r2SCAN run on orthorhombic Au2Ba3Sn7 [Cmmm] finished: electric field gradient V_zz at Au = 3.05 ×10²¹ V/m², (V_xx − V_yy)/V_zz at the Au site = 0.30, magnitude of C_Q(Au) = 40.4 MHz, highest nuclear quadrupole resonance frequency of gold = 20.5 MHz
r2SCAN run on orthorhombic Au2Mg5Rh [Pbam] finished: electric field gradient V_zz at Au = 18.6 ×10²¹ V/m², (V_xx − V_yy)/V_zz at the Au site = 0.01, magnitude of C_Q(Au) = 246 MHz, highest nuclear quadrupole resonance frequency of gold = 123 MHz
r2SCAN run on tetragonal CaGa2IrRh [I-4m2] finished: electric field gradient V_zz at Ir = 23.0 ×10²¹ V/m², (V_xx − V_yy)/V_zz at the Ir site = 0.00, magnitude of C_Q(Ir) = 454 MHz, highest nuclear quadrupole resonance frequency of iridium = 227 MHz
r2SCAN run on orthorhombic IrMg6Pt5 [Cmmm] finished: electric field gradient V_zz at Ir = 16.9 ×10²¹ V/m², (V_xx − V_yy)/V_zz at the Ir site = 0.14, magnitude of C_Q(Ir) = 334 MHz, highest nuclear quadrupole resonance frequency of iridium = 168 MHz
r2SCAN run on Ca3OsO6 [P21/c] finished: electric field gradient V_zz at Os = -23.0 ×10²¹ V/m², (V_xx − V_yy)/V_zz at the Os site = 0.17, magnitude of C_Q(Os) = 479 MHz, highest nuclear quadrupole resonance frequency of osmium = 241 MHz
r2SCAN run on IrPtZn2 [P4/mmm] finished: electric field gradient V_zz at Ir = 4.74 ×10²¹ V/m², (V_xx − V_yy)/V_zz at the Ir site = 0.00, magnitude of C_Q(Ir) = 93.6 MHz, highest nuclear quadrupole resonance frequency of iridium = 46.8 MHz, electric field gradient V_zz at Pt = -6.79 ×10²¹ V/m², (V_xx − V_yy)/V_zz at the Pt site = 0.00
r2SCAN run on SrAu2P [I-4m2] finished: electric field gradient V_zz at Au = 45.9 ×10²¹ V/m², (V_xx − V_yy)/V_zz at the Au site = 0.56
r2SCAN run on tetragonal Al6AuCa [P4/mmm] finished: electric field gradient V_zz at Au = -0.26 ×10²¹ V/m², (V_xx − V_yy)/V_zz at the Au site = 0.00
r2SCAN run on rhombohedral CuGe4Pt2 [R-3m] finished: electric field gradient V_zz at Pt = -2.74 ×10²¹ V/m², (V_xx − V_yy)/V_zz at the Pt site = 0.00
r2SCAN run on hexagonal Al3FeLa3Si2 [P-62m] finished: electric field gradient V_zz at Al = -2.19 ×10²¹ V/m², (V_xx − V_yy)/V_zz at the Al site = 0.10, magnitude of C_Q(Al) = 7.76 MHz, highest nuclear quadrupole resonance frequency of aluminum = 2.32 MHz, electric field gradient V_zz at Si = -4.63 ×10²¹ V/m², (V_xx − V_yy)/V_zz at the Si site = 0.03
r2SCAN run on Zr2Fe2RhIrAl2 [P-4m2] finished: electric field gradient V_zz at Ir = -0.75 ×10²¹ V/m², (V_xx − V_yy)/V_zz at the Ir site = 0.00, magnitude of C_Q(Ir) = 14.7 MHz, highest nuclear quadrupole resonance frequency of iridium = 7.37 MHz
r2SCAN run on hexagonal Al3Mg2Pt [P63/mmc] finished: electric field gradient V_zz at Pt = -18.7 ×10²¹ V/m², (V_xx − V_yy)/V_zz at the Pt site = 0.00
r2SCAN run on hexagonal AuGeU [P63/mmc] finished: electric field gradient V_zz at Au = 18.9 ×10²¹ V/m², (V_xx − V_yy)/V_zz at the Au site = 0.04, magnitude of C_Q(Au) = 249 MHz, highest nuclear quadrupole resonance frequency of gold = 125 MHz
r2SCAN run on rhombohedral Au4HfZn2 [R-3m] finished: electric field gradient V_zz at Hf = -15.5 ×10²¹ V/m², magnitude of C_Q(Hf) = 1265 MHz, highest nuclear quadrupole resonance frequency of hafnium = 271 MHz
r2SCAN run on Zr5TiAu2 [P-4m2] finished: electric field gradient V_zz at Au = -1.61 ×10²¹ V/m², (V_xx − V_yy)/V_zz at the Au site = 0.20
r2SCAN run on Ba2MgPt2 [Immm] finished: electric field gradient V_zz at Pt = -23.4 ×10²¹ V/m², (V_xx − V_yy)/V_zz at the Pt site = 0.80
r2SCAN run on tetragonal AuGaLa6 [I4/mmm] finished: electric field gradient V_zz at Au = -6.09 ×10²¹ V/m², (V_xx − V_yy)/V_zz at the Au site = 0.00, magnitude of C_Q(Au) = 80.6 MHz, highest nuclear quadrupole resonance frequency of gold = 40.3 MHz
r²SCAN+rVV10 run on monoclinic AuLa4Se3 [P2/c] finished: electric field gradient V_zz at Au = 8.84 ×10²¹ V/m², (V_xx − V_yy)/V_zz at the Au site = 0.29, magnitude of C_Q(Au) = 117 MHz, highest nuclear quadrupole resonance frequency of gold = 59.2 MHz
r2SCAN run on tetragonal InLa2Ni2Pt5 [P4/mbm] finished: electric field gradient V_zz at La = -0.83 ×10²¹ V/m², (V_xx − V_yy)/V_zz at the La site = 0.47, magnitude of C_Q(La) = 4.15 MHz, highest nuclear quadrupole resonance frequency of lanthanum = 0.870 MHz
r2SCAN run on Hf3Co2Ir [Cmmm] finished: electric field gradient V_zz at Ir = 17.0 ×10²¹ V/m², (V_xx − V_yy)/V_zz at the Ir site = 0.20
r2SCAN run on Sc2PtAg [P4/mmm] finished: electric field gradient V_zz at Pt = -4.75 ×10²¹ V/m², (V_xx − V_yy)/V_zz at the Pt site = 0.00
r2SCAN run on orthorhombic Ag6Au5Pt [Immm] finished: electric field gradient V_zz at Pt = 5.54 ×10²¹ V/m², (V_xx − V_yy)/V_zz at the Pt site = 0.01
r2SCAN run on tetragonal BaCa2MgPt [P4/mmm] finished: electric field gradient V_zz at Ca = -5.75 ×10²¹ V/m², (V_xx − V_yy)/V_zz at the Ca site = 0.01, magnitude of C_Q(Ca) = 5.67 MHz, highest nuclear quadrupole resonance frequency of calcium = 1.21 MHz
r2SCAN run on orthorhombic AuCu4 [Immm] finished: electric field gradient V_zz at Au = -12.0 ×10²¹ V/m², (V_xx − V_yy)/V_zz at the Au site = 0.99, magnitude of C_Q(Au) = 159 MHz, highest nuclear quadrupole resonance frequency of gold = 91.7 MHz